With r2SCAN on r2SCAN+rVV10 geometries, we obtain for a C atom (in C4F5; bonded to F and 2 C, and to Ir of the surface; one of 2 alike) of reacted hexafluorobutadiene (split into F (on Ir) and C4F5 (on Ir and O)) on (111) surface of iridium with 25% of its fcc hollows occupied by oxygen in a 2×2 superstructure (adsorbed at a surface density of 0.98 × 10¹⁴ per cm²) (remark: other products may be lower) a Bader charge on C in the ground state of 0.55 e, a Bader charge on C in the core-hole state, including the charge of the hole of -0.29 e, a gain in QTAIM electron population of the adsorbate due to the core hole (exaggerates the charge transfer) of 0.96 and a range of initial-state C 1s core-level shifts among like atoms (max − min) of 0.11 eV.

Calculations on a C atom (in C12H34N4Zr; bonded to 3 H and N; C-N 1.45 Å) of reacted Zr(NEtMe)4 (turned into C12H34N4Zr (with H2 from the slab, on O)) on α-cristobalite SiO₂(101) slab with single (Q3) silanols at a coverage of 4.9 nm⁻² (adsorbed at a surface density of 0.61 × 10¹⁴ per cm²) with r2SCAN on r2SCAN+rVV10 geometries (remark: other products may be lower) yield a Bader charge on C in the ground state of 0.36 e, a Bader charge on C in the core-hole state, including the charge of the hole of -0.77 e and a gain in QTAIM electron population of the adsorbate due to the core hole (exaggerates the charge transfer) of 0.09.

Calculations on a C atom (bonded to 3 H and C; one of 4 alike) of intact adsorbed SiH2(NEt2)2 on bare α-Al2O3(0001) (coverage 0.73 per nm²) with r2SCAN on r2SCAN+rVV10 geometries (remark: partly dissociated, with a bond stretched by over 18%) yield a Bader charge on C in the ground state of -0.02 e, a Bader charge on C in the core-hole state, including the charge of the hole of -1.09 e, a gain in QTAIM electron population of the adsorbate due to the core hole (exaggerates the charge transfer) of 0.09 and a range of initial-state C 1s core-level shifts among like atoms (max − min) of 0.27 eV.

With r2SCAN on r2SCAN+rVV10 geometries, we obtain for a C atom (bonded to 2 H and 2 C; C-C 1.50 to 1.53 Å; one of 2 alike) of gaseous cyclohexene (one molecule in free space) a Bader charge on C in the ground state of 0.05 e and a Bader charge on C in the core-hole state, including the charge of the hole of -1.08 e.

With r2SCAN on r2SCAN+rVV10 geometries, we obtain for a C atom (in C2H6N; bonded to 3 H and N; C-N 1.47 Å) of the adsorbed product of the step Hf(NMe2)4 → Hf(NMe2)3* + NMe2* on clean (101̄0) surface of AlN (adsorbed at a surface density of 1.08 × 10¹⁴ per cm²) (remark: the product may have lower forms) a Bader charge on C in the ground state of 0.34 e, a Bader charge on C in the core-hole state, including the charge of the hole of -0.79 e and a gain in QTAIM electron population of the adsorbate due to the core hole (exaggerates the charge transfer) of 0.17.

Calculations on a C atom (in C9H21O3Ti; bonded to 3 H and C; one of 6 alike) of the adsorbed product of the step O-H* + Ti(OiPr)4 → O-Ti(OiPr)3* + iPrOH on hydroxylated monoclinic HfO2(-111), with 2.3 terminal OH and 2.3 bridging OH per nm² (coverage 0.76 per nm²) with r2SCAN on r2SCAN+rVV10 geometries (remark: the product may have lower forms) yield a Bader charge on C in the ground state of 0.00 e, a Bader charge on C in the core-hole state, including the charge of the hole of -1.11 e, a gain in QTAIM electron population of the adsorbate due to the core hole (exaggerates the charge transfer) of 0.13 and a range of initial-state C 1s core-level shifts among like atoms (max − min) of 0.41 eV.

Calculations on a C atom (in C2H5S; bonded to 3 H and C) of reacted EtSH (split into C2H5S (on La) and H (on O)) on hydroxyl-covered hexagonal La₂O₃(0001) bearing 10.0 OH groups per square nanometer (adsorbed at a surface density of 0.83 × 10¹⁴ per cm²) with r2SCAN on r2SCAN+rVV10 geometries (remark: one of several forms of this termination; the surface is metastable, as it has a lower form; other products may be lower) yield a Bader charge on C in the ground state of 0.04 e.

With r2SCAN on r2SCAN+rVV10 geometries, we obtain for a C atom (in C4H4S; bonded to H and C, and to 2 Rh of the surface) of reacted thiophene (rearranged) on clean Rh(111) (adsorbed at a surface density of 1.01 × 10¹⁴ per cm²) (remark: other products may be lower) a Bader charge on C in the ground state of -0.16 e, a Bader charge on C in the core-hole state, including the charge of the hole of -1.00 e and a gain in QTAIM electron population of the adsorbate due to the core hole (exaggerates the charge transfer) of 1.10.